Simulation summary

Ti [P6₃/mmc, no. 194], open step along [1-100] on the (0001) surface, average over 6-fold coordinated Ti atoms (neighbors within 3.41 Å) and both alternating single-layer steps on the unreconstructed stepped (11-27) surface with 5.1 Å wide terraces; PBEsol; outward displacement from the bulk site (normal to the vicinal surface) -0.26 Å; mean change in its bond lengths from the bulk -3.0 %; centre of its occupied d states (relative to the Fermi level) -0.86 eV
TaN(11-20) [P-62m, no. 189], ε-phase structure, 15.6 Å slab, relaxed in the 1×1 cell, cut between atomic planes 1.58 Å apart, with N outermost on one side and Ta on the other, on the side cut with N outermost, for the N atom 2.25 Å below the outermost atom; r2SCAN (remark: may depend on the slab's thickness; r2SCAN probably overstates the clean faces' magnetism; the clean faces are a reconstruction, which may need heat to form); outward displacement from the bulk site -0.04 Å; lateral displacement from the bulk site 0.02 Å; Bader charge -1.64 e; shortest N-Ta distance 2.005 Å
LiF(210) [Fm-3m, no. 225], outermost F atom of a relaxed 1×1 slab, Li–F-terminated on both sides, thickness 16.1 Å, interlayer spacing 0.89 Å at the cleavage plane; r2SCAN; outward displacement from the bulk site 0.01 Å; lateral displacement from the bulk site 0.14 Å; Bader charge -0.91 e; shortest F-Li distance 1.877 Å
Cu₃Pt(100) [Pm-3m, no. 221], L12, 18.4-Å slab in a relaxed 1×1 cell, separated between planes 1.84 Å apart, one side with Cu and Pt on top and the other with only Cu, for the Cu site 1.78 Å under the outermost atom on the Cu-only side; r2SCAN; outward displacement from the bulk site 0.01 Å; lateral displacement from the bulk site 0.00 Å; Bader charge 0.24 e; shortest Cu-Cu distance 2.562 Å
Ni₃Si(100) [Pm-3m, no. 221], L1_2 structure, 17.3 Å slab relaxed in a 1×1 surface cell, cleaved between planes 1.73 Å apart, Ni+Si terminated on one side and Ni on the other, Ni-terminated side, Si atom 1.61 Å below the topmost atom; r2SCAN (remark: r2SCAN probably overstates the clean faces' magnetism); outward displacement from the bulk site 0.05 Å; lateral displacement from the bulk site 0.00 Å; Bader charge 0.59 e; shortest Si-Ni distance 2.362 Å; atomic magnetic moment 0.01 μB
ZrSi₂(100) [Cmcm, no. 63], C49, lattice axes ordered c < a < b, slab 16.6 Å, 1×1 surface cell relaxed, cleavage plane through a shared atomic layer, 1 Zr and 1 Si per cell exposed on one side versus 1 Zr and 3 Si on the other, side exposing 1 Zr and 1 Si per cell, Zr site 1.71 Å beneath the top atom; r2SCAN (remark: r2SCAN probably overstates the clean faces' magnetism); outward displacement from the bulk site 0.09 Å; lateral displacement from the bulk site 0.26 Å; Bader charge 1.34 e; shortest Zr-Si distance 2.668 Å; atomic magnetic moment 0.04 μB
MoSi₂, step along [1-10] on the (110) surface, C11b-type, single-height unreconstructed step, vicinal (3 3 -2) slab, terrace width 11.7 Å, 3rd most stable step-edge termination in PBEsol with chemical potentials at the midpoint of their range, lowest-coordinated atom Mo (CN = 5), Si-deficient by 1 atom per step period relative to stoichiometry, Si site with CN = 7 (cutoff 3.13 Å); PBEsol; outward displacement from the bulk site (normal to the vicinal surface) -0.07 Å; mean change in its bond lengths from the bulk -1.1 %